Computed values

SnSiGe2O8 (space group Pmmm, No. 47) was studied in r2SCAN (remark: doubtful: it includes the strain energy of another functional's geometry), where its energy of mixing from SnSi3O8 and SnGe3O8 in the Pmmm structure equals 36.53 meV/atom.